According to PET-OMat-S (machine-learned potential), Al$_4$Fe$_5$Mn [P4/mmm] has a ΔH$_f$ of -0.27 eV per atom. At the HSE06 level, As$_3$In$_5$S$_3$ [Pmm2] ((010) in-plane biaxial strain of +2.4%) shows a unit-cell edge length a of 4.290 Å, a cell parameter along the b axis of 12.42 Å, a c of 6.154 Å, a crystal density of 4.532 g/cm3, an average nearest-neighbor distance of 2.528 Å and a shortest S–neighbor distance in the first coordination shell of 2.394 Å.